Computed values

1. C2NiSc in P4/nmm: r2SCAN density 5.22 g/cm³, E_compound − E_competing phases 19 meV atom⁻¹, atomisation energy per atom 6.35 eV/atom, DOS at EF 0.42 per eV per atom
2. Co2HO5P in Cc: r²SCAN+U calculated minimum vertical gap between the valence and conduction bands 3.33 eV
3. O3Pb2 in R-3: an optimally tuned hybrid (PBE-based) short-range HFX fraction αSR (tuned) 17.5 %, spread of the WF selected for tuning 1.10 Å²
4. Mn2CoNiGe2 in Pmc21: r2SCAN formation energy per atom -0.3 eV/atom
5. AgGe3SbTe5 in R3m: r²SCAN+rVV10 net magnetization 0.0 Bohr magnetons per atom
6. ordered K0.5Li0.5N3 in C2: r2SCAN density 1.81 g/cm³, atomisation energy per atom 4.05 eV/atom
7. As2Co4Li in P4_2/mnm: a learned potential, which relaxed it where DFT didn't V (MLIP-relaxed) 12.93 Å³ per atom, formation energy of the structure optimised solely with a machine-learnt potential -0.244 eV/atom, MLIP hull distance at the MLIP-optimized geometry 103 meV atom⁻¹
8. NaNi2O4 in Imma: r²SCAN+U max. atomic moment 1.05 μB, μ0M 0.16 T, lowest energy among non-FM spin configurations, referenced to FM 5 meV per magnetic atom